We ran r2SCAN on TiMnAu4 [C2/m] and found that its calculated band gap is 0.00 eV.

We ran HSE06 on Ag2AlBO4 [I-4] and found that its calculated band gap is 2.47 eV.

When Au2AgAl [P4/mmm] (on the lattice of Au2AgZn) is calculated with HSE06, the calculated band gap is 0.00 eV.

When MgLa2GeO6 [R-3] (at 15 GPa) is calculated with PBE0, the calculated band gap is 6.75 eV.

When Sn2Si3C3 [Pm] (constrained to the Ge2Si3C3 lattice) is calculated with MS-B86bl, the calculated band gap is 0.00 eV.

When Sr2LiSi [Amm2] (constrained to the Sr2CuSi lattice) is calculated with vdW-DF3-opt1, the calculated band gap is 0.00 eV.

We ran PBEsol on Ca2Au [I4/mmm] and found that its calculated band gap is 0.00 eV.

When Al4CO4 (aluminium tetraoxycarbide) [Cmc2_1] (+1% [010] uniaxial strain) is calculated with HSE06, the calculated band gap is 5.22 eV.

When Al3P2As [P3m1] (+1.5% [1-100] uniaxial strain) is calculated with HSE06, the calculated band gap is 1.99 eV.

We ran MVS on CaMg2PdPt [Cmcm] and found that its calculated band gap is 0.00 eV.

We ran PBEsol on RhCu2In [P4/mmm] (+2.4% [001] uniaxial strain) and found that its calculated band gap is 0.00 eV.

When GaB2As3 [P3m1] (constrained to the GaB2P3 lattice) is calculated with TASK, the calculated band gap is 0.16 eV.